{"compound": "H2 adsorbed on Al-terminated γ-TiAl(110) precovered with 17.5 Al per nm²", "system": "supercell area of 1.37 nm²", "method": "rev-vdW-DF2", "remark": "an adsorbed state may be short-lived", "length of the H–H bond in the adsorbed state [Å]": 0.75}
{"compound": "H2 adsorbed on the Al-terminated (001) face of θ-CuAl2 after iodine preadsorption to 6.8 atoms per nm²", "system": "supercell area of 1.46 nm²", "method": "rev-vdW-DF2", "length of the H–H bond in the adsorbed state [Å]": 0.75}